{"formula": "gas-phase dissociative electron attachment e⁻ + WO(OMe) → WO + OCH3⁻", "xc": "ωB97M-V//ωB97X-D3(BJ)", "remark": "not checked against measurements; a ground state's spin is unsure", "thermochemical threshold Eth(0 K) [eV]": 2.82}
{"formula": "CoSi", "sg": "No. 198", "case": "freestanding 1.27 nm (111) film, 20 atomic layers, unlike faces with the top one Co-terminated and cut 0.71 Å above the next Si layer, 300 K, current along [1-21]", "xc": "DFT-r2SCAN", "remark": "not checked against measurements; magnetic here, unlike the bulk, perhaps spuriously; functionals differ widely on its moments", "ballistic electrical conductance per unit width with a rigid -0.2 eV shift of the Fermi level [G₀/nm]": 2.41, "ballistic electrical conductance per unit width with a rigid -0.1 eV shift of the Fermi level [G₀/nm]": 1.55, "ballistic electrical conductance per unit width with a rigid +0.1 eV shift of the Fermi level [G₀/nm]": 1.35, "ballistic electrical conductance per unit width with a rigid +0.2 eV shift of the Fermi level [G₀/nm]": 3.01}
{"formula": "a-InGaZnO4", "case": "O atom (bonded to 2 In, 1 Ga and 1 Zn; 2.96 Å from the defect) at an O vacancy (charge +2; the missing O was bonded to 3 In; nearest metals In at 2.1 Å, In at 2.2 Å, In at 2.2 Å, Zn at 3.0 Å and In at 3.2 Å)", "xc": "HSE06 on r2SCAN geometries", "remark": "such values missed their lab check; a learned potential made the glass", "¹⁷O quadrupole coupling constant (C_Q) [MHz]": 2.34}
{"formula": "Rh", "sg": "Fm-3m", "case": "in shear on (001) along [100], other stresses relaxed", "xc": "DFT-r2SCAN", "small-strain shear modulus [GPa]": 198}